First-principles data

Within DFT-PBEsol, PtNi2Cu3Al6 (space group I4mm, No. 107) is found to have a lattice constant a of 4.178 angstrom and a c-axis lattice parameter of 17.51 angstrom. Within DFT-PBEsol, Mg2Cu5Ga4 (space group Fmmm) is found to have a lattice constant a of 4.967 angstrom, a lattice parameter b of 8.686 angstrom and a c-axis lattice parameter of 15.93 angstrom.